## Ba2InReO6 (Fm-3m)
r2SCAN results
net spin moment: 0.20 Bohr magnetons per atom

## BaSrCaWO6 (P-1)
r2SCAN results
average Bader volume per Ba atom: 22.2 Å^3
average Bader volume per Sr atom: 17.4 Å^3
average Bader volume per Ca atom: 11.0 Å^3
average Bader volume per W atom: 8.5 Å^3
average Bader volume per O atom: 14.1 Å^3

## TiRh5As (P4/mmm)
r2SCAN results
volume-specific absorption cross-section σ_abs/V of a small sphere in H₂O (400–700 nm): 7.1 μm²/μm³
volume-specific absorption cross-section σ_abs/V of a small sphere in H₂O (700–1350 nm): 4.4 μm²/μm³

## Li8Be5(BO3)6 (P-1)
r2SCAN results
effective mass of electrons: 0.68 m_e

## La4Au2O9 (Pbcn)
r2SCAN shifted to the HSE06 gap results
long-wavelength refractive index: 2.15
ε∞: 4.62
optical constant n at 589 nm: 2.21
long-wavelength birefringence: 0.196
birefringence Δn at 589 nm: 0.229
Abbe coefficient: 25

## CsNb6I11 (P6322)
r2SCAN+rVV10 results
mh* (ab plane): 24 m_e
hole eff. mass (c direction): 12 m_e

## Th2RhB10 (Pbam)
r2SCAN results
plasma frequency ωp: 3.45 eV
√⟨v_F²⟩: 5.34 ×10⁵ m/s
ρ·λ: 23.0 ×10⁻¹⁶ Ω m²
minimum plasma energy ħω_p: 2.73 eV
ħω_p (max): 4.16 eV
electrical resistivity times electron mean free path (ρ·λ) for transport along the best axis: 16.3 ×10⁻¹⁶ Ω m²

## ZrNbB2 (Amm2)
r2SCAN results
shortest B–B distance: 1.86 Å
shortest Nb–B bond length: 2.41 Å
shortest Zr–B bond length: 2.51 Å

## Ca4Pd3Ag (P4/mmm)
r2SCAN results
width of the energy range where the principal components of Re ε differ in sign: 0.00 eV
mean imaginary dielectric constant ε₂ due to interband transitions at wavelengths of 800 to 2500 nm: 36

## PtCu5 (Cm)
r2SCAN results
CIELAB lightness L*: 85
CIELAB a* (+ red, − green): -1
yellowness (b*): 6
chroma (C*ab): 6

## Ag2BiGeSe4 (Pmn21)
r2SCAN+rVV10 results
average net Bader charge per Ag atom: 0.32 e
average net Bader charge per Bi atom: 0.84 e
average net Bader charge per Ge atom: 0.92 e
average net Bader charge per Se atom: -0.60 e

## La4MgCo (C2/c)
r2SCAN results
5d-projected local density of states at the Fermi level per eV per lanthanum atom: 0.96
4f-projected local density of states at the Fermi level per eV per lanthanum atom: 0.091
3d-projected local density of states at the Fermi level per eV per cobalt atom: 0.54